Calculated properties

compound; system; theory; remark; mean optical permittivity
Ca-doped, O-deficient tetragonal HfO₂ (P42/nmc) with Ca on 3.12% of cation sites and compensating vacancies on 1.56% of O sites; in-plane cell vectors of the polar phase's (111) plane scaled by 0% biaxial strain, own orientation of lowest energy, one special quasi-random Hf₃₁CaO₆₃ cell; r2SCAN+rVV10; "not checked against measurements; the tetragonal cell is distorted, and is tetragonal only on average"; 4.69
monoclinic ZrO₂ of space group P21/c doped with La (6.25% of cation sites) and Y (6.25% of cation sites), compensated by vacancies on 3.12% of O sites; unstressed, disorder represented by a single Zr₂₈La₂Y₂O₆₂ quasirandom cell; PBEsol; not checked against measurements; 5.16
tetragonal (P42/nmc) Hf0.5Zr0.5O2 with Pb on 3.12% of the cation sites and compensating vacancies on 1.56% of the O sites; stress-free, one quasi-random Zr16Hf15PbO63 cell; r²SCAN; "not checked against measurements; the tetragonal cell is distorted, and is tetragonal only on average; the cell is held, and may deform if free"; 4.93
P21/c monoclinic phase of ZrO₂ with Dy dopants at 6.25% of cation sites and charge-neutralizing O vacancies at 1.56% of sites; unstressed, disorder represented by a single Zr₃₀Dy₂O₆₃ quasirandom cell; PBEsol; not checked against measurements; 5.20
monoclinic Hf₀.₅Zr₀.₅O₂ of space group P21/c doped with Al (12.5% of cation sites) and Ge (6.25% of cation sites), compensated by vacancies on 3.12% of O sites; unstressed, disorder represented by a single Hf₁₃Zr₁₃Al₄Ge₂O₆₂ quasirandom cell; r2SCAN+rVV10; not checked against measurements; 4.46
Pb-doped polar orthorhombic Hf₀.₅Zr₀.₅O₂ (Pca2₁) with Pb on 6.25% of cation sites and charge-compensating vacancies on 3.12% of O sites; unstressed, disorder represented by a single Hf₁₅Zr₁₅Pb₂O₆₂ quasirandom cell; LDA; not checked against measurements; 5.48
polar orthorhombic (Pca21) HfO2 with Ce on 6.25% of the cation sites; stress-free, one quasi-random Hf30Ce2O64 cell; r²SCAN; not checked against measurements; 4.86
Al-doped polar orthorhombic Hf₀.₅Zr₀.₅O₂ (Pca2₁) with Al on 12.5% of cation sites and charge-compensating vacancies on 3.12% of O sites; unstressed, disorder represented by a single Hf₁₄Zr₁₄Al₄O₆₂ quasirandom cell; r2SCAN+rVV10; "not checked against measurements; the polar phase is strongly distorted; a more distorted form of the stress-free polar phase is lower"; 4.68
tetragonal (P42/nmc) ZrO2; clamped to the polar phase's (101) plane at -1% biaxial strain, in its own lowest orientation; LDA; not checked against measurements; 5.59
Ga/Nb co-substituted HfO₂ (monoclinic, P21/c) with cation fractions of 12.5% and 12.5%, respectively; unstressed, disorder represented by a single Hf₂₄Ga₄Nb₄O₆₄ quasirandom cell; r2SCAN+rVV10; not checked against measurements; 4.77
HfO₂ in the tetragonal P42/nmc phase with 3.12% anion-site N substitution and compensating vacancies on 1.56% of the O sites; σ = 0, Hf₃₂O₆₁N₂ supercell; r²SCAN; "not checked against measurements; the tetragonal cell is distorted, and is tetragonal only on average"; 4.80
m-phase Hf₀.₅Zr₀.₅O₂ (P21/c), Nb dopant at 12.5% of cation sites, compensating cation vacancies at 3.12% of cation sites; unstressed, disorder represented by a single Zr₁₄Hf₁₃Nb₄O₆₄ quasirandom cell; PBEsol; not checked against measurements; 5.30
Hf₀.₅Zr₀.₅O₂ in the tetragonal P42/nmc phase with 6.25% titanium substitution on the cation sublattice; in-plane cell vectors of the polar phase's (001) plane scaled by 0% biaxial strain, own orientation of lowest energy, one special quasi-random Hf₁₅Zr₁₅Ti₂O₆₄ cell; LDA; not checked against measurements; 5.44
polar orthorhombic (Pca21) ZrO₂ with Y on 3.12% of the cation sites and Nb on 3.12% of the cation sites; unstressed, disorder represented by a single Zr₃₀YNbO₆₄ quasirandom cell; HSE06; not checked against measurements; 4.70
P21/c monoclinic phase of ZrO₂ with Ba dopants at 9.38% of cation sites and charge-neutralizing O vacancies at 4.69% of sites; unstressed, disorder represented by a single Zr₂₉Ba₃O₆₁ quasirandom cell; r2SCAN+rVV10; not checked against measurements; 4.78
monoclinic (P21/c) ZrO₂ where Ta occupies 6.25% of the cation sites and N occupies 3.12% of the anion sites; unstressed, disorder represented by a single Zr₃₀Ta₂O₆₂N₂ quasirandom cell; r2SCAN+rVV10; not checked against measurements; 5.05
(Y, Nb)-codoped t-Hf₀.₅Zr₀.₅O₂ (P42/nmc) with dopants on 12.5% and 12.5% of cation sites, respectively; unstressed, disorder represented by a single Hf₁₂Zr₁₂Y₄Nb₄O₆₄ quasirandom cell; HSE06; not checked against measurements; 4.60
polar orthorhombic (Pca21) HfO2 with La on 6.25% of the cation sites, Al on 6.25% of the cation sites and compensating vacancies on 3.12% of the O sites; stress-free, one quasi-random Hf28La2Al2O62 cell; LDA; "not checked against measurements; the polar phase is strongly distorted"; 5.00
Cr-doped, O-deficient tetragonal ZrO₂ (P42/nmc) with Cr on 18.8% of cation sites and compensating vacancies on 4.69% of O sites; unstressed, disorder represented by a single Zr₂₆Cr₆O₆₁ quasirandom cell; HSE06; "not checked against measurements; the tetragonal cell is distorted, and is tetragonal only on average"; 4.73
monoclinic (P21/c) Hf0.5Zr0.5O2 with Ga on 9.38% of the cation sites and V on 9.38% of the cation sites; stress-free, one quasi-random Hf13Zr13Ga3V3O64 cell; HSE06; not checked against measurements; 4.52
Er-doped, O-deficient tetragonal HfO₂ (P42/nmc) with Er on 6.25% of cation sites and compensating vacancies on 1.56% of O sites; in-plane cell vectors of the polar phase's (111) plane scaled by -2% biaxial strain, own orientation of lowest energy, one special quasi-random Hf₃₀Er₂O₆₃ cell; r2SCAN+rVV10; "not checked against measurements; the tetragonal cell is distorted, and is tetragonal only on average"; 4.65
Y,Sc-codoped polar orthorhombic (Pca2_1) HfO₂ with Y on 3.12% and Sc on 3.12% of the cation sites and compensating vacancies on 1.56% of the O sites; unstressed, disorder represented by a single Hf₃₀YScO₆₃ quasirandom cell; HSE06; not checked against measurements; 4.36
monoclinic P21/c HfO₂ doped with 6.25% Ti on the cation sites; unstressed, disorder represented by a single Hf₃₀Ti₂O₆₄ quasirandom cell; r2SCAN+rVV10; not checked against measurements; 4.71
monoclinic (P21/c) Hf0.5Zr0.5O2 with Gd on 6.25% of the cation sites and Ta on 6.25% of the cation sites; stress-free, one quasi-random Hf14Zr14Gd2Ta2O64 cell; r²SCAN; not checked against measurements; 4.72